{"compound": "ordered MoS0.5Se1.5", "space_group": "Cm, #8", "system": "at 1 GPa", "method": "r²SCAN+rVV10", "d_max from Se to its first coordination shell [Å]": 2.636, "(V − V0)/V0 [%]": -2.923}